Nb3TaS4Se4 (space group No. 156), biaxially strained by +3.6% in the (0001) plane
functional: PBE+D3(BJ)
a: 3.485 Å
length of lattice vector c: 23.97 Å
calculated density: 5.952 g/cm³
mean nearest-neighbor separation: 2.545 Å
minimum distance from Se to its nearest neighbors: 2.605 Å
distance from selenium to the furthest atom in its first coordination sphere: 2.635 Å

γ-In2S3, biaxially strained by +2% in the (0001) plane, cell otherwise fixed
functional: PBE+D3(BJ)
strain-induced change in total energy: 7.950 meV per atom
direction-averaged in-plane stress σ_ip (positive for tension): 2.793 GPa